First-principles data

- Sc$_{2}$HfAlN (P4/mmm, no. 123): r2SCAN energy of formation -1.08 eV per atom
- CsTl$_{2}$TiBr$_{8}$ (P2/m, no. 10): r2SCAN+rVV10 energy of formation -1.25 eV per atom
- Lu$_{2}$Mn$_{12}$P$_{7}$ (P$\bar{6}$, no. 174): r2SCAN energy of formation -0.75 eV per atom
- PmCu$_{3}$S$_{3}$ (R$\bar{3}$, no. 148): r2SCAN energy of formation -1.00 eV per atom
- Pu2Cl5 (C2/c): r2SCAN+rVV10 energy of formation -2.50 eV per atom
- Ca$_{2}$LaNi$_{9}$ (R$\bar{3}$m, no. 166): r2SCAN energy of formation -0.18 eV per atom
- Mg$_{2}$NiIr$_{3}$Ge$_{4}$ (P$\bar{4}$m2, no. 115): r2SCAN energy of formation -0.34 eV per atom
- MnCrTeO$_{6}$ (C2/c, no. 15): r2SCAN+U energy of formation -1.71 eV per atom
- ordered CuSe$_{0.25}$S$_{0.75}$ (Pmn2$_{1}$, no. 31): r2SCAN energy of formation -0.24 eV per atom
- Cs$_{2}$Cu$_{2}$VTe$_{4}$ (C222, no. 21): r2SCAN+rVV10 energy of formation -0.69 eV per atom
- Ta$_{2}$WRu (Fm$\bar{3}$m, no. 225): r2SCAN energy of formation -0.32 eV per atom
- Li$_{2}$Yb$_{5}$O$_{4}$(BO$_{3}$)$_{3}$ (P2$_{1}$/m, no. 11): r2SCAN energy of formation -3.08 eV per atom
- Co1 Cu2 Dy1 O7 Ra2 (Pmmm): r2SCAN+U energy of formation -2.12 eV per atom
- MoAlB$_{4}$ (Immm, no. 71): r2SCAN energy of formation -0.21 eV per atom
- gamma1-Cr5Al8 (I-43m): r2SCAN energy of formation -0.16 eV per atom [measured: Cr5Al8 (γ2, R3m): formation enthalpy -197 kJ/mol]
- RbMnAsCl6 (P312): r2SCAN+U+rVV10 energy of formation -1.38 eV per atom
- HfSe (Pnma, no. 62): r2SCAN energy of formation -1.23 eV per atom
- Ba$_{4}$RhO (P2/m, no. 10): r2SCAN+rVV10 energy of formation -1.00 eV per atom
- PdCu2Zn5 (I4/mmm): r2SCAN energy of formation -0.23 eV per atom
- K2TiSi3O9·H2O (P212121): r2SCAN energy of formation -2.65 eV per atom
- K2RuONCl5 (Pnma): r2SCAN energy of formation -1.35 eV per atom
- Pt$_{7}$AuBi$_{2}$Sb$_{2}$ (I4/mmm, no. 139): r2SCAN energy of formation -0.22 eV per atom
- Ca2YPaSb4 (P2/m): r2SCAN+rVV10 energy of formation -1.11 eV per atom
- Ag2MnI4 (P-42m): r2SCAN+U+rVV10 energy of formation -0.46 eV per atom
- Nb$_{3}$SeI$_{4}$Cl$_{3}$ (P3m1, no. 156): r2SCAN+rVV10 energy of formation -1.12 eV per atom
- C4H6O3S2 (P21/c): r2SCAN+rVV10 energy of formation -0.43 eV per atom
- Cs$_{2}$RbSeF (P4/mmm, no. 123): r2SCAN+rVV10 energy of formation -1.93 eV per atom
- AgPuSnCl$_{6}$ (P$\bar{3}$1c, no. 163): r2SCAN+U energy of formation -1.57 eV per atom
- Ba$_{2}$Pt$_{4}$Ge$_{3}$Bi (P$\bar{4}$m2, no. 115): r2SCAN energy of formation -0.74 eV per atom
- Sc$_{12}$C$_{5}$S (C2/m, no. 12): r2SCAN energy of formation -0.70 eV per atom
- DyWO$_{4}$Br (P$\bar{1}$, no. 2): r2SCAN energy of formation -2.76 eV per atom
- CoRh$_{2}$Pt$_{3}$ (P2$_{1}$/m, no. 11): r2SCAN energy of formation -0.07 eV per atom